Q: What does r2SCAN+rVV10 on r2SCAN geometries give for cleavage through a sheet of Se on Cu sites in the (111) plane of Cu in Fm-3m (4.52 Se per nm² or 1 per 4 primitive cells of the plane, neutral cell, cut between atomic planes 2.06 Å apart) (remark: the same calculation in r2SCAN missed its lab check)?
A: The change in the relaxed work of separation per Se atom (its segregation energy from the crystal to the new surface, negative if it embrittles) is -1.95 eV and the relative change in the relaxed work of separation (from the pure crystal's) is -37.8 %.

Q: What does r2SCAN with semicore states give for a Zn atom (bonded to 4 O at 1.90 to 2.22 Å) in low-density amorphous structure of InGaZnO4 at 4.75 grams per cubic centimetre (defect-free, quenched sample 5) (remark: such values missed their lab check; a learned potential made the glass; the sign means little, as η is near 1)?
A: The quadrupole coupling C_Q of ⁶⁷Zn is 23.8 MHz.

Q: What does r2SCAN give for monoclinic HfO2, space group P21/c, doped with scandium (12.5% of cation sites) and containing 3.12% compensating oxygen vacancies (stress-free, one quasi-random Hf28Sc4O62 cell) (remark: not checked against measurements)?
A: The energy relative to the polar Pca21 phase is -58.5 meV per formula unit.

Q: What does r2SCAN-D4//ωB97X-D3(BJ) give for gaseous RuCl3 (name: ruthenium trichloride)?
A: The electronic energy of the doublet relative to the quartet is 0.54 eV and the electronic energy of the sextet relative to the quartet is 0.32 eV.

Q: What does r2SCAN+rVV10 give for atomic N adsorbed on hydroxylated bixbyite In2O3(111), with 3.4 bridging OH per nm² (coverage 0.56 per nm²) (remark: not checked against measurements; the gap nearly closes, so it's sensitive to the cell and method; a bond of the surface opens)?
A: The adsorption energy (negative if bound) is -2.10 eV and the adsorption energy (against half a free N2 molecule) is 2.70 eV.

Q: What does r2SCAN give for the antiphase boundary on (110) in InP in F-43m (after sliding sideways from the ideal structure, under 3% compressive strain along the plane's normal, counting the work against that constant stress, repeated every 28 Å) (remark: not checked against measurements; a shift away from the gap comes only from the repetition)?
A: The theoretical band gap narrowing is 0.303 eV, the valence band edge relative to the perfect crystal's is 0.321 eV and the conduction band edge relative to the perfect crystal's is 0.018 eV.

Q: What does PBE0-D3(BJ)//ωB97X-D3(BJ) give for gaseous TiCl3Br (name: bromotrichlorotitanium) (remark: not checked against measurements)?
A: The adiabatic ionization energy is 10.66 eV, the vertical electron affinity is 2.36 eV, the adiabatic electron affinity is 2.87 eV and the anion vertical detachment energy is 3.28 eV.

Task: estimate the rev-vdW-DF2 result for the SiI4 adsorbate on the Si termination of hexagonal MoSi2(10-11).
Answer: longest I-Si bond length within the adsorbate 2.48 Å